double perovskite Sr$_{2}$NdSbO$_{6}$ by r2SCAN => hole mass (along b) 4.3 m_e, hole mass (at 26° from the normal to the bc plane) 5.0 m_e, hole mass (at 7° from [10−1]) 5.7 m_e
hexagonal Cs$_{7}$O (P-6m2) by r2SCAN => absorption of a small sphere in water (400 to 700 nm) 11 μm²/μm³, absorption of a small sphere in water (700 to 1350 nm) 51 μm²/μm³